Within r2SCAN+rVV10, Al substituting for Pt in As1 Lu1 Pt1 (space group No. 194) (site fraction 1/12) is found to have a substitutional energy of 1.1 eV.
Au substituting for Hf in Hf2 S1 (space group No. 194) (site fraction 1/16) was studied in HSE06, where its substitutional energy equals 1.2 eV.
Within PBEsol, Ag substituting for Pt in B20 PtAl (space group No. 198) (site fraction 1/16) is found to have a substitutional energy of 1.5 eV.
Al substituting for Pt (next to 8 Cu and 4 Pt) in Pt5PdCu6 (space group P2/m) (1 in 10) was studied in GAM (remark: doubtful: it includes the strain energy of another functional's geometry), where its substitutional energy equals -1.6 eV.